Calculated properties

According to B3LYP-D4/C-PCM, the first transition state in the aqueous cleavage of the Si-O bond of Si(OH)3-OAl(OH)2(H2O) (a cluster model of a silicate of Al) by HF with H3O⁺ (3 further explicit waters, etchant at 1 mol/L, its parts already together, associative path; at this point: Si-F forms) has an interatomic distance r(Si-O) for the bond to the departing group of 1.610 angstrom, a modulus of the imaginary frequency ω_i of 176 cm⁻¹, an interatomic distance r(Si-F) for the developing bond of 2.168 angstrom and a ∠(incoming group···central atom–leaving group) of 85 degrees.